Task: estimate the HSE06 hybrid DFT result for Mg on Ga's site in CuAu-ordered GaAlAs2 (P-4m2) (an ordered alloy, with the pure elements as reservoirs) (remark: not checked against measurements).
Answer: formation energy with the Fermi level at midgap 0.04 eV, stable charge state q at midgap EF -1 e and E_form at the VBM (q = -1) 0.96 eV

Q: What does HSE06 hybrid DFT give for Ga_Si in β-Si3N4 (using elemental reference phases for the atomic chemical potentials) (remark: not checked against measurements)?
A: The formation energy with the Fermi level at midgap is 1.61 eV, the stable charge state q at midgap EF is -1 e, the E_form at the VBM (q = 0) is 3.85 eV and the E_form at the VBM (q = -1) is 4.50 eV.

Q: What does HSE06 hybrid DFT give for La on Hf's site in HfO2 (P42/nmc) (with the pure elements as reservoirs) (remark: a hybrid suits this metal reservoir poorly; not checked against measurements)?
A: The formation energy with the Fermi level at midgap is 1.48 eV, the stable charge state q at midgap EF is -1 e, the E_form at the VBM (q = -1) is 4.63 eV and the E_form at the VBM (q = -2) is 10.48 eV.

Task: estimate the HSE06 hybrid DFT result for As_i in ordered Hf0.5Zr0.5O2 (Cmmm) (using elemental reference phases for the atomic chemical potentials) (remark: a lower state may be missing; the guest may have taken a host atom's site; not checked against measurements).
Answer: formation energy with the Fermi level at midgap 3.27 eV, stable charge state q at midgap EF 3 e and E_form at the VBM (q = +3) -4.71 eV